Calculated properties

We ran HSE06-D3(BJ)//r2SCAN+rVV10 with a ωB97M-V cluster correction on the reaction O-SiH2I* + H → O-SiH2* + HI (ligand's removal by a hydrogen atom; following O-H* + SiH2I2 → O-SiH2I* + HI; the grafted Si is bonded to one O of the surface) on α-cristobalite SiO2(101) with a single-silanol surface concentration of 4.9 × 10¹⁴ cm⁻² (1.63 nm² surface cell) (remark: not checked against measurements; no saddle was found) and found that its activation energy from the adsorbed state is 0.36 eV and its effective barrier with desorption included (largest climb from any state to a later one along the reaction path) is 0.48 eV.

When the reaction Si-H* + SiCl4 → Si-SiCl3* + HCl on H-terminated Si(110) (one H per top-layer Si atom) (1.25 nm² surface unit cell) is calculated with optB88-vdW//r2SCAN+rVV10 (remark: r2SCAN+rVV10 missed its lab check on barriers), the activation barrier from the adsorbed state is 2.67 eV and the transition-state energy referenced to the reactants at infinite separation is 2.25 eV.